Calculated properties

Calculations on a neutral Pd-on-Mg antisite (PdMg) in MgPd2Cu (P4/mmm) (32-atom supercell) with hybrid DFT (HSE06) yield an average DOS within approximately ±0.4 eV of the Fermi level of 0.182 states/eV per atom.

Calculations on Ta substituting for V (site 2 of 2) in V4MnIr5 (P4/mmm) (25% Ta) with AM05 yield an average DOS within approximately ±0.4 eV of the Fermi level of 1.058 states/eV per atom, a spin polarization P close to the Fermi level of 4.05 %, a total magnetization of the cell of 2.815 Bohr magnetons and a largest atomic spin magnetic moment of 2.699 Bohr magnetons.